Simulation summary

Formula; Case; Theory; Remark; Smallest-magnitude principal value of the ⁶⁹Ga hyperfine tensor [MHz]; Intermediate-magnitude principal value of the ⁶⁹Ga hyperfine tensor [MHz]; Gallium-69 hyperfine parameter along the principal axis of strongest coupling [MHz]
GaN (gallium mononitride); hydrogen–lithium defect pair (H_i–Li_Ga), charge 0, spin 1/2, about Cs symmetry, nucleus: Ga with 4 N at 1.94 to 1.95 Å, 3.53 Å from the atom with the most spin; HSE; the isotropic part lacks core polarization; -11.3; -12.6; -12.8